DFT results

rock-salt ZnO doped with 4.17 at.% Cd (cation basis), stress-free, one quasi-random Zn46Cd2O48 cell by r2SCAN+rVV10 (remark: this method missed its lab check) => energy relative to the wurtzite-type (B4) structure 148.7 meV per formula unit
cubic W (space group Im-3m), freestanding 0.44-nm-diameter nanowire oriented along the [100] direction, 3 atoms per repeat by RPBE on rescaled r2SCAN geometries (remark: another spin state competes) => density of states at the Fermi level 1.77 states/(eV atom)
Si-doped GaN (P63mc, 6.25% of N sites substituted, 2.7×10²¹ cm⁻³), periodic array of neutral dopants, at the undoped r2SCAN lattice, no spin-orbit coupling by HSE06 on r2SCAN geometries (remark: not checked against measurements; the valence band edge is ill-defined) => calculated mean energy of the third-lowest majority-spin impurity band in the gap (above the valence band edge) 1.35 eV, calculated bottom of the third-lowest majority-spin impurity band in the gap (above the valence band edge) 0.73 eV, calculated top of the third-lowest majority-spin impurity band in the gap (above the valence band edge) 1.88 eV, filling of the third-lowest majority-spin impurity band in the gap 94 %, share on Si of the third-lowest majority-spin impurity band in the gap 26 %, share on Si's neighbors of the third-lowest majority-spin impurity band in the gap 31 %
bare Co(0001), reaction MoCl5 → MoCl4* + Cl* at a full inhibitor layer of (dimethylamino)trimethylsilane (bound by SiMe3(NMe2) → SiC5H14N* + ½ H2; 2.0 per nm²), 1.47 nm² cell, gas at 10 Pa by transition-state theory on rev-vdW-DF2//r2SCAN+rVV10 (remark: not checked against measurements; an unconfirmed saddle; the inhibitors move aside, over an unknown barrier; the product can fall back, so it assumes a further step that takes 1 s; with estimated vibrations) => log10 of the site-normalized net reaction rate in s⁻¹ at 250 °C, with competing channels neglected -2.6, log10 of the site-normalized net reaction rate in s⁻¹ at 400 °C, with competing channels neglected -2.0, log10 of the site-normalized net reaction rate in s⁻¹ at 550 °C, with competing channels neglected -1.6
oxygen vacancy near the a-HfO2/a-In3GaZn2O8 interface, 5.1 Å into the amorphous HfO2 from interface 1 by HISS (remark: one site in one model; shallow levels aren't counted; the defect moves or rebonds away from this site; a lower structure may be missing) => q for E_VBM ≤ EF ≤ E_CBM in a-In3GaZn2O8 2 e
clean Si(111)-2×2 with adatoms, gain peak (mostly the Si-H stretch of SiH bonded to four Si) in the infrared difference spectrum (after less before, reacting groups only, field normal to the surface, 20 cm-1 line width) of the step SnH4(g) → SnH3* + H* (at an adatom and the nearest rest atom (bare Si and bare Si)), 1.5 nm² cell by r2SCAN+rVV10 (remark: the product may have lower forms) => harmonic vibrational wavenumber ν̃ 2119 1/cm
amorphous form of InGaZnO4, O atom (bonded to 2 In, 1 Ga and 1 Zn; 3.09 Å from the defect) at an O vacancy holding one H (charge +1; as H on metal; the missing O was bonded to 1 In, 1 Ga and 1 Zn; nearest metals Ga at 2.0 Å, Zn at 2.0 Å, In at 2.5 Å, Zn at 3.2 Å and In at 3.4 Å) by HSE06 on r2SCAN geometries (remark: such values missed their lab check; a learned potential made the glass) => C_Q(¹⁷O) -2.64 MHz
the product complex of the gas-phase abstraction MoF6 + H → MoF5 + HF, doublet by PBE0-D3(BJ)//ωB97X-D3(BJ) (remark: not checked against measurements) => enthalpy change from the free reactants at 298 K -227.4 kJ/mol
gas-phase dissociation AlMe(OH2) → AlMe + H2O by B2GP-PLYP-D3(BJ)//ωB97X-D3(BJ) (remark: not checked against measurements) => ΔE_diss(0 K) 0.26 eV
bare (111) face of copper, (cyclopentadienyl)tris(dimethylamido)hafnium adsorbed on a full inhibitor layer of butanethiol (bound by BuSH → C4H9S* + ½ H2; 6.1 per nm²), less one molecule per cell,, 1.48 nm² cell, gas at 10 Pa by transition-state theory on optB88-vdW//r2SCAN+rVV10 (remark: not checked against measurements; with estimated vibrations) => log10(θ) at adsorption-desorption equilibrium for the intact molecule, 250 °C, reactions ignored -6.4
a free-standing (110) film of 8 cation layers cut from monoclinic (P21/c) ZrO2, with 1 HF taken up on each face per 39 Å² cell by r2SCAN+rVV10 (remark: not checked against measurements; sensitive to the arrangement of H) => magnitude of the vacuum-level offset between the two faces 0.00 eV, ionization potential change ΔI compared with the bare slab (bulk valence band top to vacuum level, both faces averaged) 1.57 eV
CaF2 (space group Fm-3m), O on F's site next to a vacancy of F, charge 0, C2v symmetry, local vibrational mode: the highest of 3 by PBEsol at r2SCAN's lattice => ω_harm 492 1/cm
cubic Ta (space group Im-3m), in tension along [111], other stresses relaxed by DFT-PBEsol => true tensile stress σ at ε = 10% 12.1 GPa, true tensile stress σ at ε = 12.5% 14.5 GPa, true tensile stress σ at ε = 15% 17.3 GPa, true tensile stress σ at ε = 17.5% 19.9 GPa, true tensile stress σ at ε = 20% 22.4 GPa
clean TiN(100) surface, bis(ethylcyclopentadienyl)ruthenium adsorbed on a full inhibitor layer of trichloro(propyl)silane (bound by Si(nPr)Cl3 → SiC3H7Cl2* + Cl*; 1.7 per nm²), less one molecule per cell,, 1.78 nm² cell, gas at 10 Pa by transition-state theory on rev-vdW-DF2//r2SCAN+rVV10 (remark: not checked against measurements; with estimated vibrations) => log10(θ) at adsorption-desorption equilibrium for the intact molecule, 250 °C, reactions ignored -1.3
amorphous HfO2 with 6.7 F per nm², ligand transfer F* + In(CH3)3 → CH3* + InF(CH3)2, which hands CH3 to a top Hf atom (originally bonded to 5 F and 1 O), 1.19 nm² cell by r2SCAN+rVV10 (remark: not checked against measurements; one patch of a glass that a learned potential made; the surface is metastable, as it has a lower form) => E_ads of the reactant prior to reaction (more negative = stronger binding) -1.19 eV, reaction energy to the adsorbed products, referenced to the separated reactants, excluding desorption -0.51 eV, E_rxn for the most stable form of the surface found, isolated reactants to isolated products 0.97 eV
Be-doped rock-salt MgO (1 Be replacing Mg in 16 formula units), (111) film clamped to the lattice of VN, space group Cm, pseudocubic axes a ≤ b ≤ c, single domain at 0 K and fixed strain by DFT (LDA) (remark: the same calculation in r2SCAN+rVV10 missed its lab check; r2SCAN+rVV10 misses the rise in permittivity seen in real (Be,Mg)O films) => lowest principal static dielectric constant 9.00, intermediate principal static relative permittivity 9.12, largest principal static dielectric constant 10.2
Ir(111), with a quarter layer of O in fcc hollows (2×2), C atom (in CH3AlCl; bonded to 3 H and Al, and to Ir of the surface) of reacted AlMe2Cl (split into CH3AlCl (on Ir and O) and CH3 (on O)), coverage 0.98 per nm² by r2SCAN ΔSCF on r2SCAN+rVV10 geometries (remark: not checked against measurements; other products may be lower) => C 1s core-level shift (CLS) referenced to C coordinated by 3 H and Al in the free AlMe2Cl molecule, aligned to the vacuum level by adding the adsorbate-free surface's work function -0.67 eV, initial-state part of the C 1s shift (relative to C bonded to 3 H and Al in gaseous AlMe2Cl, after adding the adsorbate-free surface's work function) 2.17 eV, final-state (screening) part of the C 1s shift (relative to C bonded to 3 H and Al in gaseous AlMe2Cl, after adding the adsorbate-free surface's work function) -2.84 eV
gas-phase dissociative ionization e⁻ + GeCl3(NHtBu) → GeCl2(NHtBu)⁺ + Cl + 2 e⁻ by ωB97M-V//ωB97X-D3(BJ) (remark: not checked against measurements) => Eth (thermochemical, 0 K) 11.15 eV
Sn in place of one Ta atom 0.8 Å below the Si-terminated TaSi2(10-12) surface, Sn relaxes off the site by RPBE on rescaled rev-vdW-DF2 geometries (remark: the same calculation in rev-vdW-DF2 missed its lab check on pure metals; reference state: metastable, as a structure with a displaced host atom lies lower) => impurity segregation energy, E(this site) − E(same site type 4.2 Å deep) -3.21 eV
wurtzite-type ZnO with sodium substituted on 16.7% and aluminum on 16.7% of the cation sites, stress-free, one quasi-random Zn32Na8Al8O48 cell, uniform polarization reversal through the layered hexagonal structure by r2SCAN+rVV10 => average displacement of the anions with respect to the cations 1.209 angstrom, average dynamical charge per anion along the switching path -2.02 e
tetragonal BaPd2P2 (space group P4/mmm), r2SCAN structure by r2SCAN + spin-orbit coupling + Boltzmann transport with a constant mean free path (remark: the same calculation in r2SCAN missed its lab check; so anisotropic that a polycrystal's value can lie far from the mean) => apparent carrier concentration from the magnitude of the mean Hall coefficient at 295 K 3.46 ×10²² cm⁻³, Hall mobility at 295 K divided by the mean free path in nm 0.812 cm2/V·s
Cu2O(100) with 5.6 bridging OH per nm² (a model of copper's native oxide), reaction Hf(NMe2)4 → Hf(NMe2)3* + NMe2* (Hf(NMe2)4 = tetrakis(dimethylamido)hafnium) at a full inhibitor layer of acetic acid (bound by AcOH + OH* → C2H3O2* + H2O; 5.6 per nm²), 1.43 nm² cell, gas at 10 Pa by transition-state theory on optB88-vdW//r2SCAN+rVV10 (remark: not checked against measurements; a surface atom is drawn up, over an unknown barrier; from a constrained structure, not a true saddle; its electronic state is in doubt; with estimated vibrations) => log10 of the surface reaction rate constant relative to the adsorbed state, k in s⁻¹, T = 250 °C -8.4
CH3NCH2 adsorbed on Si-terminated NbSi2(10-12) by detailed balance with unit sticking on rev-vdW-DF2 (remark: this method missed its lab check on binding energies) => log10 of the rate constant for desorption in s⁻¹ at 200 °C -0.5, log10 of the rate constant for desorption in s⁻¹ at 300 °C 2.7, log10 of the rate constant for desorption in s⁻¹ at 400 °C 5.0
C(CHC)CH(O)CHCCCH ring adsorbed on Ru(10-11) by rev-vdW-DF2 => adsorbate net charge from Bader charge analysis -1.71 e, ΔΦ (after minus before adsorption) at one adsorbate per 0.93 nm² -0.44 eV, highest harmonic vibrational frequency of the adsorbate 3024 1/cm